Relaxed structures from a DFT study of the etch step F2(g) → 2 F (each on 1 C) (F2 breaking its F-F bond) on bare diamond(100), with symmetric dimers (2×1)

They can include metastable forms, forms that only their symmetry keeps from distorting, and reference structures, such as a clean host or a free molecule. Many lattices were held, and may come from another functional. Learned potentials proposed many of the starting structures, and made any amorphous part.

A slab (128 C, 2 F and 16 H atoms), relaxed in r2SCAN+rVV10 with the first 64 atoms held:
146
Lattice="10.0616 0 0 0 10.0616 0 0 0 25" pbc="T T F"
H 0.001 0.067 6
H 2.516 0.067 6
H 5.032 0.066 6
H 7.547 0.067 6
H 0.001 2.549 6.038
H 2.516 2.549 6.038
H 5.032 2.549 6.038
H 7.547 2.549 6.038
H 0 5.096 6.001
H 2.516 5.096 6.001
H 5.031 5.096 6.001
H 7.546 5.096 6.001
H 0 7.579 6.038
H 2.516 7.579 6.038
H 5.031 7.579 6.038
H 7.546 7.579 6.038
C 0.001 0.481 7.013
C 2.516 0.481 7.013
C 5.032 0.481 7.013
C 7.547 0.481 7.013
C 0.001 2.103 7.038
C 2.516 2.103 7.038
C 5.032 2.103 7.038
C 7.547 2.103 7.038
C 0.001 5.511 7.014
C 2.516 5.511 7.014
C 5.031 5.511 7.014
C 7.547 5.511 7.014
C 0 7.133 7.038
C 2.516 7.133 7.038
C 5.031 7.133 7.038
C 7.547 7.133 7.038
C 1.258 0.115 7.818
C 3.774 0.115 7.818
C 6.289 0.115 7.818
C 8.805 0.115 7.818
C 1.258 5.146 7.818
C 3.774 5.146 7.818
C 6.289 5.146 7.819
C 8.804 5.146 7.818
C 1.258 2.451 7.853
C 3.774 2.451 7.853
C 6.289 2.451 7.853
C 8.805 2.451 7.853
C 1.258 7.481 7.852
C 3.774 7.481 7.853
C 6.289 7.481 7.853
C 8.804 7.481 7.853
C 1.258 3.819 8.641
C 3.774 3.819 8.641
C 6.289 3.819 8.642
C 8.804 3.819 8.641
C 1.258 8.85 8.641
C 3.774 8.85 8.641
C 6.289 8.85 8.641
C 8.804 8.85 8.641
C 1.258 1.255 8.829
C 3.774 1.255 8.829
C 6.289 1.255 8.829
C 8.805 1.255 8.829
C 1.258 6.286 8.829
C 3.774 6.286 8.83
C 6.289 6.286 8.83
C 8.804 6.286 8.83
C 0.001 3.82 9.564
C 2.519 3.819 9.57
C 5.031 3.821 9.563
C 7.544 3.818 9.568
C 2.515 8.851 9.563
C 5.034 8.85 9.567
C 7.547 8.851 9.563
C 10.059 8.851 9.569
C 0.001 1.258 9.679
C 2.518 1.258 9.683
C 5.031 1.258 9.678
C 7.545 1.259 9.681
C 2.516 6.289 9.679
C 5.034 6.291 9.683
C 7.547 6.288 9.679
C 10.06 6.29 9.684
C 0.001 2.564 10.436
C 5.031 2.564 10.435
C 7.54 2.562 10.449
C 2.516 7.595 10.436
C 7.547 7.593 10.438
C 2.523 2.563 10.451
C 5.039 7.594 10.45
C 10.055 7.594 10.451
C 0 0.016 10.596
C 2.516 0.012 10.595
C 5.032 0.012 10.59
C 7.547 0.014 10.59
C 0.001 5.043 10.596
C 2.516 5.046 10.597
C 5.031 5.046 10.592
C 7.546 5.043 10.592
C 1.257 2.565 11.276
C 3.797 2.562 11.292
C 6.267 2.561 11.291
C 8.805 2.565 11.276
C 1.259 7.597 11.276
C 3.773 7.598 11.276
C 6.311 7.6 11.293
C 8.783 7.599 11.294
C 1.258 0.014 11.538
C 3.775 0.012 11.529
C 6.289 0.013 11.523
C 8.803 0.015 11.531
C 1.258 5.045 11.537
C 3.774 5.049 11.531
C 6.288 5.044 11.524
C 8.804 5.04 11.531
C 1.26 1.376 12.324
C 3.785 1.373 12.31
C 6.279 1.372 12.309
C 8.802 1.376 12.322
C 1.259 3.709 12.346
C 6.275 3.721 12.345
C 8.803 3.708 12.343
C 1.257 6.408 12.322
C 3.775 6.41 12.319
C 6.303 6.392 12.324
C 8.791 6.39 12.327
C 1.256 8.74 12.347
C 3.777 8.741 12.346
C 6.3 8.744 12.337
C 8.793 8.743 12.338
C 3.789 3.724 12.35
C 0 1.841 13.014
C 2.526 1.848 13
C 7.537 1.846 13
C 0 3.234 13.029
C 2.524 3.228 13.013
C 7.539 3.232 13.015
C 2.517 6.873 13.015
C 5.039 6.875 13.001
C 10.055 6.875 13.001
C 2.517 8.267 13.028
C 5.041 8.259 13.015
C 10.053 8.26 13.018
C 5.032 1.742 13.116
C 5.033 3.318 13.071
C 7.546 6.782 13.05
C 7.547 8.358 13.135
F 5.032 1.186 14.37
F 7.548 8.881 14.404

A slab (128 C, 2 F and 16 H atoms), relaxed in r2SCAN+rVV10 with the first 64 atoms held:
146
Lattice="10.0616 0 0 0 10.0616 0 0 0 25" pbc="T T F"
H 0.001 0.067 6
H 2.516 0.067 6
H 5.032 0.066 6
H 7.547 0.067 6
H 0.001 2.549 6.038
H 2.516 2.549 6.038
H 5.032 2.549 6.038
H 7.547 2.549 6.038
H 0 5.096 6.001
H 2.516 5.096 6.001
H 5.031 5.096 6.001
H 7.546 5.096 6.001
H 0 7.579 6.038
H 2.516 7.579 6.038
H 5.031 7.579 6.038
H 7.546 7.579 6.038
C 0.001 0.481 7.013
C 2.516 0.481 7.013
C 5.032 0.481 7.013
C 7.547 0.481 7.013
C 0.001 2.103 7.038
C 2.516 2.103 7.038
C 5.032 2.103 7.038
C 7.547 2.103 7.038
C 0.001 5.511 7.014
C 2.516 5.511 7.014
C 5.031 5.511 7.014
C 7.547 5.511 7.014
C 0 7.133 7.038
C 2.516 7.133 7.038
C 5.031 7.133 7.038
C 7.547 7.133 7.038
C 1.258 0.115 7.818
C 3.774 0.115 7.818
C 6.289 0.115 7.818
C 8.805 0.115 7.818
C 1.258 5.146 7.818
C 3.774 5.146 7.818
C 6.289 5.146 7.819
C 8.804 5.146 7.818
C 1.258 2.451 7.853
C 3.774 2.451 7.853
C 6.289 2.451 7.853
C 8.805 2.451 7.853
C 1.258 7.481 7.852
C 3.774 7.481 7.853
C 6.289 7.481 7.853
C 8.804 7.481 7.853
C 1.258 3.819 8.641
C 3.774 3.819 8.641
C 6.289 3.819 8.642
C 8.804 3.819 8.641
C 1.258 8.85 8.641
C 3.774 8.85 8.641
C 6.289 8.85 8.641
C 8.804 8.85 8.641
C 1.258 1.255 8.829
C 3.774 1.255 8.829
C 6.289 1.255 8.829
C 8.805 1.255 8.829
C 1.258 6.286 8.829
C 3.774 6.286 8.83
C 6.289 6.286 8.83
C 8.804 6.286 8.83
C 0 3.821 9.566
C 2.516 3.821 9.566
C 5.032 3.821 9.566
C 7.547 3.821 9.566
C 0.001 8.852 9.565
C 2.516 8.852 9.565
C 5.031 8.852 9.565
C 7.547 8.852 9.566
C 0 1.258 9.681
C 2.516 1.258 9.681
C 5.032 1.258 9.681
C 7.547 1.258 9.681
C 0.001 6.289 9.681
C 2.516 6.289 9.681
C 5.031 6.289 9.681
C 7.547 6.289 9.681
C 0.001 2.564 10.439
C 2.516 2.564 10.439
C 5.032 2.564 10.439
C 7.547 2.564 10.439
C 0.001 7.595 10.438
C 2.516 7.595 10.439
C 5.031 7.596 10.438
C 7.547 7.595 10.44
C 0.001 0.015 10.599
C 2.516 0.015 10.598
C 5.031 0.015 10.598
C 7.547 0.015 10.599
C 0.001 5.046 10.599
C 2.516 5.046 10.598
C 5.031 5.046 10.599
C 7.547 5.046 10.599
C 1.258 2.567 11.276
C 3.774 2.567 11.277
C 6.29 2.567 11.277
C 8.804 2.567 11.277
C 1.259 7.598 11.276
C 3.774 7.598 11.276
C 6.287 7.598 11.276
C 8.806 7.597 11.276
C 1.258 0.015 11.539
C 3.774 0.015 11.539
C 6.289 0.015 11.54
C 8.804 0.015 11.54
C 1.258 5.046 11.539
C 3.774 5.046 11.539
C 6.289 5.046 11.54
C 8.805 5.046 11.54
C 1.258 1.377 12.326
C 3.774 1.377 12.326
C 6.289 1.377 12.326
C 8.804 1.377 12.327
C 1.258 3.711 12.349
C 3.774 3.711 12.35
C 6.289 3.711 12.35
C 8.804 3.711 12.35
C 1.259 6.408 12.326
C 3.774 6.408 12.325
C 6.287 6.408 12.327
C 8.806 6.408 12.327
C 1.259 8.742 12.349
C 3.774 8.742 12.348
C 6.288 8.742 12.35
C 8.806 8.741 12.35
C 0.001 1.844 13.014
C 2.516 1.843 13.014
C 5.032 1.844 13.014
C 7.547 1.843 13.015
C 0.001 3.234 13.028
C 2.516 3.235 13.029
C 5.032 3.234 13.028
C 7.547 3.235 13.029
C 0.002 6.874 13.015
C 2.516 6.874 13.014
C 5.03 6.873 13.016
C 7.546 6.881 13.008
C 0.002 8.267 13.029
C 2.516 8.267 13.029
C 5.03 8.268 13.03
C 7.546 8.258 13.022
F 8.727 10.05 17.555
F 8.814 8.76 18.095
